At the LDA level, the (100) surface of RbCl2 in I4/mmm (6.7 Å film) (remark: doubtful: it includes the strain energy of another functional's geometry) shows a surface energy per unit area of 0.27 J/m². According to HSE06, a (001) slab of ordered Mg0.5Zn0.5S in Pnma (d_slab = 6.9 Å) has a surface energy per unit area of 0.36 J/m². According to PBEsol, the (10-11) surface of Ir3Cu2 in R-3m (4.6 Å film) (remark: doubtful: the cells may differ in a second way, such as a distortion that only some of them made, so their differences needn't come from the stated change) has a surface energy per unit area of 2.73 J/m². According to PBEsol, the (110) surface of Zr3Ti2N5 in I4/mmm (8.9 Å film) has a surface energy per unit area of 1.49 J/m². At the PET-MAD-S 1.6 (machine-learned potential) level, the (100) surface of Pd8Au in I4/mmm (4.1 Å film) shows a surface energy per unit area of 1.80 J/m². At the PET-OMAD-S (machine-learned potential) level, a (110) slab of Sc2Ag2Al in Cmmm (d_slab = 4.2 Å) shows a surface energy per unit area of 1.42 J/m². According to r²SCAN, a (110) slab of Zr2AuB2 in Cmmm (d_slab = 6.1 Å) has a surface energy per unit area of 2.63 J/m². According to SevenNet-l3i5 (machine-learned potential), a (100) slab of La3Pd in Pnma (d_slab = 7.2 Å) has a surface energy per unit area of 0.51 J/m². According to r²SCAN, a (001) slab of BaPt4B4 in I4/m (d_slab = 3.5 Å) has a surface energy per unit area of 1.08 J/m². According to PBEsol, a (100) slab of ScZrTi2P2 in I4mm (d_slab = 5.5 Å) has a surface energy per unit area of 2.11 J/m². According to PET-OMat-S (machine-learned potential), a (110) slab of MgSc4Al5 in P4/mmm (d_slab = 8.9 Å) has a surface energy per unit area of 1.06 J/m². At the HSE06 level, a (100) slab of MgLu2Ge2 in P4/mbm (d_slab = 10.6 Å) (remark: doubtful: it includes the strain energy of another functional's geometry) shows a surface energy per unit area of 1.48 J/m². According to WC, a (0001) slab of Mn in P63/mmc (d_slab = 5.9 Å) (remark: doubtful: it includes the strain energy of another functional's geometry) has a surface energy per unit area of 3.15 J/m². According to r²SCAN, a (100) slab of K2S3 in Cmc21 (d_slab = 7.2 Å) has a surface energy per unit area of 0.29 J/m². According to PET-MAD-S 1.6 (machine-learned potential), a (010) slab of α-RuP4 in P21/c (d_slab = 11.6 Å) has a surface energy per unit area of 1.84 J/m². According to HSE06, the (10-10) surface of Pd2NiTe6 in P-31m (11.9 Å film) (remark: doubtful: it includes the strain energy of another functional's geometry) has a surface energy per unit area of 0.54 J/m². According to MACE-MPA-0 (machine-learned potential), a (110) slab of Ti3FeRh2 in P4/mmm (d_slab = 4.1 Å) has a surface energy per unit area of 1.93 J/m². At the r²SCAN level, a (010) slab of CsTl4I5 in Immm (d_slab = 10.6 Å) shows a surface energy per unit area of 0.08 J/m². At the SevenNet-0 (machine-learned potential) level, a (110) slab of TiTaNbIr in F-43m (d_slab = 6.7 Å) shows a surface energy per unit area of 2.03 J/m². According to HSE06, a (110) slab of Ca2AuGa in Amm2 (d_slab = 9.1 Å) (remark: doubtful: it includes the strain energy of another functional's geometry) has a surface energy per unit area of 0.67 J/m². At the PBEsol level, the (11-20) surface of CsScCdCl6 in P312 (13.3 Å film) shows a surface energy per unit area of 0.17 J/m². According to HISS, the (10-10) surface of W2Co3Ni3 in R32 (9.7 Å film) (remark: doubtful: it includes the strain energy of another functional's geometry) has a surface energy per unit area of 3.05 J/m². At the r²SCAN+SOC level, a (10-10) slab of Zr2TiAl3 in P63/mmc (d_slab = 9.3 Å) (remark: doubtful: it includes the strain energy of another functional's geometry) shows a surface energy per unit area of 1.72 J/m². At the PBEsol level, a (110) slab of FePt4Pd4 in I4/mmm (d_slab = 17.4 Å) shows a surface energy per unit area of 1.95 J/m².